DFT results

| compound | space group | case | theory | remark | result |
|---|---|---|---|---|---|
| Pt2Al3 | P-3m1 | free-standing 0.65 nm diameter [10-10] nanowire, periodic Al9Pt6 cell of 15 atoms, current parallel to the wire, at 300 K | PBEsol + non-self-consistent spin-orbit coupling on rescaled r²SCAN geometries | not checked against measurements; partly reconstructed from the ideal cut | ballistic conductance G with a rigid -0.2 eV shift of the Fermi level 2.66 G₀; ballistic conductance G with a rigid -0.1 eV shift of the Fermi level 2.84 G₀; ballistic conductance G with a rigid +0.1 eV shift of the Fermi level 1.20 G₀; ballistic conductance G with a rigid +0.2 eV shift of the Fermi level 1.04 G₀ |
| Si0.5Ge0.5(100)-(2×1), with one Cl on each dimer atom | - | O atom (bonded to Ru; one of 2 alike) of intact adsorbed RuO4, coverage 0.82 per nm² | HSE06 ΔSCF on r²SCAN+rVV10 geometries | not checked against measurements; one random arrangement of the alloy; at best metastable, as a reacted form is lower; a bond of the surface opens; less sure, as electrons probably drifted into a level that the hole pulls down | E_B(O 1s) − E_B(O 1s, O bonded to Ru in RuO4 gas) -3.23 eV |
| diantimony tritelluride (Sb2Te3) | - | recoiling Sb atom, tetradymite structure, PKA bonded to 6 Te, 140-atom supercell at 0 K, r2SCAN+rVV10 lattice, recoil along [-0.49 -0.51 1 -0.26], 24° from the nearest bond direction, impact parameter 1.3 Å with the Te atom 2.9 Å ahead | r²SCAN molecular dynamics | - | peak kinetic energy of any non-PKA atom (6.91 eV recoil) 2.8 eV; peak kinetic energy of any non-PKA atom (9.95 eV recoil) 4.2 eV; peak kinetic energy of any non-PKA atom (11.9 eV recoil) 5.1 eV; peak kinetic energy of any non-PKA atom (13.1 eV recoil) 5.6 eV; peak kinetic energy of any non-PKA atom (14.3 eV recoil) 6.1 eV |
| reaction Cu(iPr-amd)* → Cu* + iPr-amd* on Al-terminated θ-CuAl2(001) precovered with 2.7 CH3CH(CH2)CH3 per nm² | - | 1.83 nm² cell, iPr-amd: N,N'-diisopropylacetamidinate | harmonic transition-state theory on rev-vdW-DF2 | this method missed its lab check on clean surfaces' barriers; the surface itself rearranges; the layer rearranges into a lower form than its reference; counts from the reactant's rearranged layer; the search may have missed a lower arrangement of the layer; may be too fast, as any rise to the separated fragments isn't counted | decadic logarithm of the forward rate coefficient in s⁻¹ at 200 °C 4.4; decadic logarithm of the forward rate coefficient in s⁻¹ at 300 °C 5.8; decadic logarithm of the forward rate coefficient in s⁻¹ at 400 °C 6.8 |
| monoclinic ZrO2 | P21/c | Sn on Zr's site, net spin 0 μB at charge 0 and 1 μB at charge -1 | HISS | one charge is never the lowest (negative U); the host also self-traps holes; such values missed their lab check | luminescence band width at 0 K for capture of a hole by the defect with charge -1 0.66 eV |
| Cr on W's site in free-standing monolayer WSSe (Janus 2H) | - | - | rev-vdW-DF2 | its spin or shape changed in this method; such values missed their lab check | (0/−1) level relative to the valence band maximum 1.75 eV; (0/−1) level's depth below the conduction band minimum 0.00 eV; (0/-1) charge transition level relative to the vacuum level -3.89 eV |
| indium zinc oxide (amorphous, 1 In per 5 Zn) | - | O atom (bonded to 1 In and 3 Zn; 3.58 Å from the defect) at interstitial H (charge +1; as a hydroxyl; nearest metals Zn at 2.2 Å, Zn at 2.3 Å, Zn at 2.4 Å, Zn at 2.5 Å and Zn at 2.6 Å) | DFT (r2SCAN) | not checked against measurements; a learned potential made the glass; without the cell's charged background, about 0.2 eV higher per unit of positive charge; with the core hole its sign may differ | initial-state contribution to the O 1s binding energy shift from the average over O atoms in the defect-free film 0.46 eV; ΔE_B(O 1s, initial state) with respect to the same site in the defect-free cell -0.15 eV |
| rutile GeO2 | P42/mnm | Y on Ge's site, charge +1, spin 1, about C2v symmetry, nucleus: O with 2 Ge at 1.82 Å and 1 Y at 2.11 Å, 2.88 Å from the atom with the most spin, mean of 2 alike | hybrid DFT (HSE06) | the sign means little, as η is near 1 | ¹⁷O NQCC -5.85 MHz; asymmetry of the EFG tensor 0.92 |
| diamond cubic elemental silicon | - | Pt on a lattice site complexed with a F interstitial defect, net spin moment: 1 μB for charge 0, 0 μB for charge -1, metastable defect configuration for charge -1 | HISS | this method missed its lab check | (0/−1) level relative to the valence band maximum 1.18 eV; (0/−1) level's depth below the conduction band minimum 0.24 eV |
| transition state of the gas-phase ligand exchange Ni(CH2CHCH2)Cp + SiH2I2 → NiCpI + SiH2ICH2CHCH2 | - | triplet pathway | ωB97X-D3(BJ) | - | d(Si–C) of the forming bond 2.44 angstrom; forming-bond Si-C Mayer BO 0.42 |
| V_As close to the interface of Al2O3 and As-terminated GaAs(001) | - | 6.5 Å into the GaAs from interface 1, the upper As-terminated (001) face of GaAs against Al2O3, at a site bonded to 4 Ga | hybrid DFT (HSE06) | one site in one model | net spin polarization N↑ − N↓ in charge state +3 0.00 μ_B; smallest Ga-Ga interatomic distance across the vacant site (charge state +3) 4.82 angstrom |
| bare Co(0001) | - | C atom (bonded to 2 H and 2 C; one of 2 alike) of intact adsorbed tricarbonyl(1,3-cyclohexadiene)ruthenium, coverage 1.19 per nm² | PBEsol ΔSCF on r²SCAN+rVV10 geometries | not checked against measurements; the hole is probably overscreened in this small cell; a charge-transfer final state, so the main line may lie higher | core-level C 1s binding-energy shift (relative to C bonded to 2 H and 2 C in gaseous Ru(chd)(CO)3, after adding the adsorbate-free surface's work function) -0.74 eV |
| sapphire (aluminum(III) oxide) | - | Zn replacing Al complexed with a H interstitial defect, charge +1, spin 1/2, about C1 symmetry, nucleus: Zn with 4 O at 1.83 to 2.23 Å and 1 H at 2.03 Å, part of the defect, 2.59 Å from the atom with the most spin | hybrid DFT (HSE06) | the isotropic part lacks core polarization | zinc-67 hyperfine interaction along the principal axis of weakest coupling -6.18 MHz; ⁶⁷Zn principal hyperfine coupling constant (intermediate in magnitude) -8.77 MHz; largest-magnitude principal value of the ⁶⁷Zn hyperfine tensor -10.8 MHz |
| surface reaction CH3C(C)(CH3)NH2_ads → CH3C(C)CH3_ads + NH2_ads over W(110) | - | - | harmonic transition-state theory on r²SCAN+rVV10//rev-vdW-DF2 | the same calculation in rev-vdW-DF2 missed its lab check on barriers | decadic logarithm of the forward rate coefficient in s⁻¹ at 200 °C 5.4; decadic logarithm of the forward rate coefficient in s⁻¹ at 300 °C 6.9; decadic logarithm of the forward rate coefficient in s⁻¹ at 400 °C 7.9; common logarithm of the rate constant of the back reaction in s⁻¹ per site, at 300 °C and unit coverages 0.2 |
| columbium carbide (NbC) | Fm-3m | under [110] uniaxial tensile stress | DFT (r2SCAN) | past the first instability in r2SCAN | minimum Nb–C distance at maximum stress among atoms that are neighbors in the unstrained crystal 2.11 angstrom; length of the longest original Nb–C bond at the stress maximum 2.65 angstrom |
| surface reaction MoF6(a) → MoF5(a) + F(a) on the Si termination of tetragonal MoSi2(112) in the presence of 7.3 preadsorbed F atoms per nm² | - | A = 1.24 nm² | rev-vdW-DF2 | this method missed its lab check on clean surfaces' barriers; the surface itself rearranges; the layer rearranges into a higher form than its reference, and a lower one may exist; may include a further rebuilding of the surface; the saddle is mainly another motion than the bond's breaking | energy barrier for the surface reaction from the adsorbed initial state 0.41 eV |
| RuSi | Pm-3m | He migration by the interstitial mechanism | RPBE on rescaled r²SCAN geometries | not checked against measurements; the barrier differs much at the rougher settings that chose the path | classical energy barrier to three-dimensional migration (no ZPE) 0.42 eV; 3D diffusion barrier with r2SCAN zero-point correction 0.36 eV |
| β-Ga2O3 | C2/m | N on O's site next to interstitial Ga, in its lowest form at each charge | DD-r²SCAN | not checked against measurements | relaxation volume at charge +2, Fermi level at the top of the valence band 16.4 Å^3; relaxation volume at charge +2, Fermi level at the bottom of the conduction band 30.8 Å^3; dE_f/dε_∥ ((001) biaxial strain, tension positive, charge state +2, E_F = E_VBM) -228 meV/%; dE_f/dε (uniaxial stress ∥ [100], tensile ε > 0, q = +2, E_F = E_VBM) -124 meV/% |
| the reaction MoOCl3* → MoCl3* + O* on Mo(110) precovered with 3.6 C2H5 per nm² | - | 1.12 nm² cell | rev-vdW-DF2 | this method missed its lab check on clean surfaces' barriers; the layer rearranges into a higher form than its reference, and a lower one may exist; only an estimate, as no saddle converged | apparent activation barrier, referenced to the gas-phase reactant -4.11 eV; difference in gas-referenced transition-state energy between the covered and clean surfaces (covered − clean) 0.68 eV |
| amorphous Ga-Zn oxide (Ga:Zn = 2:1) | - | O atom (bonded to 2 Ga and 1 Zn; 3.15 Å from the defect) at interstitial H (charge -1; as H on metal; nearest metals Ga at 1.6 Å, Zn at 1.8 Å, Zn at 3.0 Å, Ga at 3.4 Å and Ga at 3.4 Å) | HSE06 on r²SCAN geometries | such values missed their lab check; a learned potential made the glass; usually not the lowest form at this charge | ¹⁷O quadrupolar coupling constant C_Q 3.98 MHz |
| hydroxylated α-cristobalite SiO2(101) (single silanols, 4.9 OH/nm²) | - | O atom (in CH3O3S; bonded to S; accepting 2 H bonds from O) of the adsorbed product of the step OH* + MeSO3H → O3SMe* + H2O, 0.61 nm⁻² coverage | HSE06 ΔSCF on r²SCAN+rVV10 geometries | not checked against measurements; the product may have lower forms | ΔBE(O 1s) relative to gas-phase MeSO3H (O bonded to S) -0.06 eV |
| indium zinc oxide (amorphous, 2 In per 1 Zn) | - | In atom (bonded to 5 O; 3.97 Å from the defect) at interstitial H (charge +1; as a hydroxyl; nearest metals In at 2.5 Å, In at 2.6 Å, Zn at 2.7 Å, In at 2.8 Å and Zn at 2.9 Å) | DFT (r2SCAN) | such values missed their lab check, which had only other elements; a learned potential made the glass | ¹¹⁵In C_Q 158 MHz; asymmetry η_Q of the quadrupole coupling tensor 0.63 |
| gallium(III) antimonide (GaSb) | F-43m | under uniaxial compression along [110], all other stress components relaxed | DFT (r2SCAN) | - | transverse strain along [001] at 0.8% compressive strain 0.3 %; transverse strain along [001] at 2% compressive strain 0.8 %; transverse strain along [001] at 4% compressive strain 1.6 %; transverse strain along [001] at 6% compressive strain 2.4 %; transverse strain along [001] at 8% compressive strain 3.2 %; transverse strain along [001] at 10% compressive strain 4.0 % |
| wurtzite zinc monoxide | P63mc | K replacing Zn, charge 0, spin 1/2, about Cs symmetry, nucleus: Zn with 4 O at 1.95 to 1.98 Å, 3.32 Å from the atom with the most spin | hybrid DFT (HSE06) | the isotropic part lacks core polarization | a_iso(⁶⁷Zn) -2.33 MHz; Zn-67 anisotropic HFCC A_dip (A∥ = A_iso + 2A_dip) 0.09 MHz |